Simulation summary

We ran SCAN on B2 CoHf (in the unit cell of HfRu) and found that its magnetization M is 0.48 μB per atom.
When orthorhombic tantala (Ta2O5) (space group Pmm2) (-1.5% [100] uniaxial strain, lateral dimensions fixed) is calculated with PBEsol, the conduction-band effective mass is 0.54 m0.